## isolated slab with 6 metal-atom layers built from bulk ferroelectric Pca21 ZrO₂ in the (100) orientation, polar axis c, 1×2 cell, bare, doped with 2 Y for Zr and 1 O vacancy per 51 Å² cell, dopants in the second cation layer
r2SCAN+rVV10 results
remark: not checked against measurements; the doped film is only metastable
average change in bond vectors upon doping, cation layer 1 counted from the surface near the dopants: 0.42 Å
average change in bond vectors upon doping, cation layer 2 counted from the surface near the dopants: 0.34 Å
average change in bond vectors upon doping, cation layer 3 counted from the surface near the dopants: 0.12 Å
average change in bond vectors upon doping, cation layer 4 counted from the surface near the dopants: 0.04 Å
average change in bond vectors upon doping, cation layer 5 counted from the surface near the dopants: 0.02 Å
average change in bond vectors upon doping, cation layer 6 counted from the surface near the dopants: 0.01 Å